monoclinic InGa₂N₃ in Cc, holes | HSE06+SOC | 600 K Seebeck coefficient when doped to 1e+18 carriers per cubic centimeter 712 μV/K | 600 K Seebeck coefficient when doped to 1e+19 carriers per cubic centimeter 514 μV/K | 600 K Seebeck coefficient when doped to 1e+20 carriers per cubic centimeter 319 μV/K | 600 K Seebeck coefficient when doped to 1e+21 carriers per cubic centimeter 142 μV/K
CaSiTeO6 in P312, electrons | HSE06+SOC | 900 K Seebeck coefficient when doped to 1e+18 carriers per cubic centimeter -566 μV/K | 900 K Seebeck coefficient when doped to 1e+19 carriers per cubic centimeter -369 μV/K | 900 K Seebeck coefficient when doped to 1e+20 carriers per cubic centimeter -184 μV/K | 900 K Seebeck coefficient when doped to 1e+21 carriers per cubic centimeter -56 μV/K
Zn3InGaO6 in R3m | r2SCAN (remark: signs depend on the cell's orientation) | piezoelectric matrix element e15 (stress-charge form) -0.10 C m⁻² | piezoelectric matrix element e22 (stress-charge form) 0.09 C m⁻² | piezoelectric matrix element e31 (stress-charge form) -0.07 C m⁻² | piezoelectric matrix element e33 (stress-charge form) 0.37 C m⁻²
CrVO4-type InPO4 in Cmcm, holes | HSE06+SOC | highest power factor normalised by the relaxation time at 300 K 5.1 ×10¹⁰ W/(m K² s) | highest power factor normalised by the relaxation time at 600 K 18 ×10¹⁰ W/(m K² s) | highest power factor normalised by the relaxation time at 900 K 31 ×10¹⁰ W/(m K² s)
Cu2ZnSiTeSe3 in Cm | r²SCAN+SOC (remark: The undoped crystal's own electrons and holes change the coefficient by 10 μV/K or more up to 10¹⁸ per cm³ at 600 K and up to 10¹⁹ at 900 K, and the second set's often at heavier doping and lower temperature too. Those values, of which some even have their sign reversed, hang on the gap, and on giving electrons and holes the same relaxation time. r2SCAN usually makes a gap too narrow. HSE06 gives these bands a gap of 1.27 eV) | S_undoped(600 K) with DOS scattering -519 μV/K | S_undoped(900 K) with DOS scattering -348 μV/K
rhombohedral V₃MoO₆ in R3 | r²SCAN+U | net magnetic moment μ 0.00 μB per atom
monoclinic K₄(CO₃)₂·3H₂O in C2/c | r²SCAN+rVV10 | vibrational contribution to the free energy at 50 K 146 meV atom⁻¹ | vibrational contribution to the free energy at 100 K 144 meV atom⁻¹ | vibrational contribution to the free energy at 200 K 134 meV atom⁻¹ | vibrational contribution to the free energy at 298 K 117 meV atom⁻¹ | vibrational contribution to the free energy at 600 K 38 meV atom⁻¹ | vibrational contribution to the free energy at 1000 K -111 meV atom⁻¹
monoclinic Mg₂Si₅N₈ in Cc | r2SCAN | upper bound on the polarization switching barrier 302 meV atom⁻¹ | upper bound on the polar well depth 292 meV atom⁻¹ | upper limit on the intrinsic ferroelectric switching field E_sw 134 MV/cm | total-energy difference E(nonpolar reference) − E(polar) 292 meV atom⁻¹
orthorhombic CuInZrSe₂S in Cmcm, holes | r²SCAN+SOC (remark: The undoped crystal's own electrons and holes change the coefficient by 10 μV/K or more up to 10¹⁸ per cm³ at 600 K and up to 10¹⁹ at 900 K, and the second set's often at heavier doping and lower temperature too. Those values hang on the gap, and on giving electrons and holes the same relaxation time. r2SCAN usually makes a gap too narrow. HSE06 gives these bands a gap of 0.79 eV) | 300 K Seebeck coefficient when doped to 1e+18 carriers per cubic centimeter 353 μV/K | 300 K Seebeck coefficient when doped to 1e+19 carriers per cubic centimeter 185 μV/K | 300 K Seebeck coefficient when doped to 1e+20 carriers per cubic centimeter 98 μV/K | 300 K Seebeck coefficient when doped to 1e+21 carriers per cubic centimeter 40 μV/K
NiAsSe in P213 | r2SCAN | superconducting critical temperature T_c at μ* = 0.10 0.00 K | superconducting critical temperature T_c at μ* = 0.16 0.00 K
trigonal YMgCuP₂ in P3m1 | r²SCAN+SOC (remark: The undoped crystal's own electrons and holes change the coefficient by 10 μV/K or more up to 10¹⁹ per cm³ at 600 K and up to 10¹⁹ at 900 K, and the second set's often at heavier doping and lower temperature too. Those values hang on the gap, and on giving electrons and holes the same relaxation time. r2SCAN usually makes a gap too narrow. HSE06 gives these bands a gap of 0.77 eV) | undoped Seebeck coefficient at 300 K 90 μV/K | undoped Seebeck coefficient at 600 K 47 μV/K | undoped Seebeck coefficient at 900 K 24 μV/K
monoclinic PtSnSe₄ in P2/m | r²SCAN+SOC (remark: The undoped crystal's own electrons and holes change the coefficient by 10 μV/K or more up to 10¹⁸ per cm³ at 600 K and up to 10¹⁹ at 900 K, and the second set's often at heavier doping and lower temperature too. Those values hang on the gap, and on giving electrons and holes the same relaxation time. r2SCAN usually makes a gap too narrow. HSE06 gives these bands a gap of 0.86 eV) | S_undoped(300 K) with DOS scattering 727 μV/K | S_undoped(600 K) with DOS scattering 388 μV/K | S_undoped(900 K) with DOS scattering 252 μV/K